Task: estimate the HISS+SOC result for Hf2ZrTe3H6 (Cm).
Answer: theoretical bandgap energy 0.90 eV